Calculated properties

1. Si₂H₆* + F* → SiH₃SiH₂* + HF* over Mo(110) at an F precoverage of 10.7 per nm², cell cross-section 1.12 nm^2: harmonic transition-state theory on optB88-vdW//rev-vdW-DF2 (remark: the same calculation in rev-vdW-DF2 missed its lab check on clean surfaces' barriers; the layer rearranges into a higher form than its reference, and a lower one may exist; an adsorbed state may be short-lived; it may split as it lands; the layer has a lower arrangement that the search missed; a lower minimum lies just before the saddle) log10 of the forward rate constant in s⁻¹ (200 °C, per site at unit coverages) 1.4, log10 of the forward rate constant in s⁻¹ (300 °C, per site at unit coverages) 3.3, log10 of the forward rate constant in s⁻¹ (400 °C, per site at unit coverages) 4.7
2. reaction Ru(cymene)(tmm)* + O* → Ru(cymene)* + CH2C(CH2)CH2O* on Ru(0001) precovered with 7.5 O per nm², 1.59 nm² cell, cymene: p-cymene, tmm: trimethylenemethane: harmonic transition-state theory on RPBE//rev-vdW-DF2 (remark: only an estimate, as no saddle converged; may be too fast, as any rise to the separated fragments isn't counted) log10 of the forward rate constant in s⁻¹ (200 °C, per site at unit coverages) 3.3, log10 of the forward rate constant in s⁻¹ (300 °C, per site at unit coverages) 4.9, log10 of the forward rate constant in s⁻¹ (400 °C, per site at unit coverages) 6.1
3. the reaction CH2CHCH2O* + O* → CH2CHCHO* + OH* on Cu(111): harmonic transition-state theory on r2SCAN+rVV10//rev-vdW-DF2 (remark: the same calculation in rev-vdW-DF2 missed its lab check on barriers) log10 of the forward rate constant in s⁻¹ (200 °C, per site at unit coverages) 4.9, log10 of the forward rate constant in s⁻¹ (300 °C, per site at unit coverages) 6.2, log10 of the forward rate constant in s⁻¹ (400 °C, per site at unit coverages) 7.2, log10 of the backward rate constant in s⁻¹ (300 °C, per site at unit coverages) 1.6
4. the reaction SiI2N(CH3)2* → N(CH3)2* + SiI2* on Si-terminated C49-TiSi2(021) (axes a < c < b): harmonic transition-state theory on rev-vdW-DF2 (remark: this method missed its lab check on barriers; the saddle has no imaginary mode on a rigid slab; further bonds break past the saddle) log10 of the forward rate constant in s⁻¹ (200 °C) 9.1, log10 of the forward rate constant in s⁻¹ (300 °C) 9.8, log10 of the forward rate constant in s⁻¹ (400 °C) 10.3
5. reaction Co(acac)* → Co* + acac* on Si-terminated CoSi2(111), acac: acetylacetonate: harmonic transition-state theory on optB88-vdW//rev-vdW-DF2 (remark: the same calculation in rev-vdW-DF2 missed its lab check on barriers; the barrier may be too low, as DFT didn't follow the whole path) log10 of the forward rate constant in s⁻¹ (200 °C) 8.8, log10 of the forward rate constant in s⁻¹ (300 °C) 9.7, log10 of the forward rate constant in s⁻¹ (400 °C) 10.4, log10 of the backward rate constant in s⁻¹ (300 °C, per site at unit coverages) 7.3
6. the reaction Mo(NH3)F6* → Mo(NH2)F6* + H* on Mo/N-terminated β-Mo2N(001): harmonic transition-state theory on optB88-vdW//rev-vdW-DF2 (remark: the same calculation in rev-vdW-DF2 missed its lab check on barriers; the barrier may be too low, as DFT didn't follow the whole path) log10 of the forward rate constant in s⁻¹ (200 °C) -6.5, log10 of the forward rate constant in s⁻¹ (300 °C) -3.4, log10 of the forward rate constant in s⁻¹ (400 °C) -1.3, log10 of the backward rate constant in s⁻¹ (300 °C, per site at unit coverages) -1.7
7. CCHCHC(CH)CHC* + O* → CCHCHC(C)CHC* + OH* on Rh(111): harmonic transition-state theory on optB88-vdW//rev-vdW-DF2 (remark: the same calculation in rev-vdW-DF2 missed its lab check on barriers) log10 of the forward rate constant in s⁻¹ (200 °C, per site at unit coverages) -0.1, log10 of the forward rate constant in s⁻¹ (300 °C, per site at unit coverages) 2.4, log10 of the forward rate constant in s⁻¹ (400 °C, per site at unit coverages) 4.1, log10 of the backward rate constant in s⁻¹ (300 °C, per site at unit coverages) 2.4
8. reaction Ti(N(CH3)2)3(NH2)(Cp)* → Ti(N(CH3)2)3(Cp)* + NH2* on N/Ti-terminated TiN(100): harmonic transition-state theory on r2SCAN+rVV10//rev-vdW-DF2 (remark: the same calculation in rev-vdW-DF2 missed its lab check on barriers) log10 of the forward rate constant in s⁻¹ (200 °C) 8.1, log10 of the forward rate constant in s⁻¹ (300 °C) 9.8, log10 of the forward rate constant in s⁻¹ (400 °C) 11.1, log10 of the backward rate constant in s⁻¹ (300 °C, per site at unit coverages) 10.3
9. TiI₄* + AlCl₂* → AlCl₂I* + TiI₃* on Al₃Ti(110) (Al termination): harmonic transition-state theory on r2SCAN+rVV10//rev-vdW-DF2 (remark: the same calculation in rev-vdW-DF2 missed its lab check on barriers; may include the slab's own magnetism) log10 of the forward rate constant in s⁻¹ (200 °C, per site at unit coverages) 9.7, log10 of the forward rate constant in s⁻¹ (300 °C, per site at unit coverages) 10.2, log10 of the forward rate constant in s⁻¹ (400 °C, per site at unit coverages) 10.5, log10 of the backward rate constant in s⁻¹ (300 °C, per site at unit coverages) 9.1
10. loss of one F atom from adsorbed SiH₂F to the surface, forming SiH₂* and F*, on Si-terminated TaSi₂(10-12): harmonic transition-state theory on rev-vdW-DF2 (remark: this method missed its lab check on barriers; the surface itself rearranges) log10 of the forward rate constant in s⁻¹ (200 °C) 9.9, log10 of the forward rate constant in s⁻¹ (300 °C) 10.4, log10 of the forward rate constant in s⁻¹ (400 °C) 10.7, log10 of the backward rate constant in s⁻¹ (300 °C, per site at unit coverages) 9.3
11. reaction Mo((CH3)3CN)2(N(CH3)2)* → Mo((CH3)3CN)2* + N(CH3)2* on Si-terminated tetragonal MoSi2(112): harmonic transition-state theory on rev-vdW-DF2 (remark: this method missed its lab check on barriers; the barrier may be too low, as DFT didn't follow the whole path) log10 of the forward rate constant in s⁻¹ (200 °C) 9.8, log10 of the forward rate constant in s⁻¹ (300 °C) 10.5, log10 of the forward rate constant in s⁻¹ (400 °C) 10.9, log10 of the backward rate constant in s⁻¹ (300 °C, per site at unit coverages) 3.0
12. the reaction SiClN(CH3)2* → N(CH3)2* + SiCl* on Si-terminated PtSi(011) (axes b < a < c): harmonic transition-state theory on r2SCAN+rVV10//rev-vdW-DF2 (remark: the same calculation in rev-vdW-DF2 missed its lab check on barriers) log10 of the forward rate constant in s⁻¹ (200 °C) 5.9, log10 of the forward rate constant in s⁻¹ (300 °C) 7.2, log10 of the forward rate constant in s⁻¹ (400 °C) 8.1, log10 of the backward rate constant in s⁻¹ (300 °C, per site at unit coverages) 6.2